Simulation summary

When V<sub>5</sub>Nd<sub>4</sub>Si<sub>4</sub>O<sub>22</sub> (space group P-1, triclinic) is calculated with r2SCAN+U, the 11 component of the elastic stiffness tensor in Voigt notation is 275 GPa, the 12 component of the elastic stiffness tensor in Voigt notation is 120 GPa, the 13 component of the elastic stiffness tensor in Voigt notation is 93.9 GPa, the 22 component of the elastic stiffness tensor in Voigt notation is 253 GPa, the 23 component of the elastic stiffness tensor in Voigt notation is 115 GPa and the 33 component of the elastic stiffness tensor in Voigt notation is 322 GPa. When In<sub>2</sub>La<sub>5</sub>Si (space group Pbam, orthorhombic) is calculated with r2SCAN meta-GGA, the number of electrons in occupied 5d states per La atom is 2.2, the mean energy of the filled lanthanum 5d states measured from the Fermi level is -1.49 eV, the number of electrons in occupied 4f states per La atom is 0.1, the mean energy of the filled lanthanum 4f states measured from the Fermi level is -0.96 eV, the number of electrons in occupied 5s states per In atom is 1.2 and the mean energy of the filled indium 5s states measured from the Fermi level is -5.19 eV. When BaB<sub>2</sub>C<sub>2</sub> (space group P4/mbm, tetragonal) is calculated with r2SCAN meta-GGA, the Im ε<sub>inter</sub> at ħω = 0.5 eV is 5.4, the Im ε<sub>inter</sub> at ħω = 0.75 eV is 7.3, the Im ε<sub>inter</sub> at ħω = 1 eV is 12, the Im ε<sub>inter</sub> at ħω = 1.25 eV is 13, the Im ε<sub>inter</sub> at ħω = 1.5 eV is 9.3 and the Im ε<sub>inter</sub> at ħω = 2 eV is 4.3. We ran r2SCAN meta-GGA on BaSF (space group C2/m, monoclinic) and found that its ΔE(VB1–VB2) is 0.22 eV.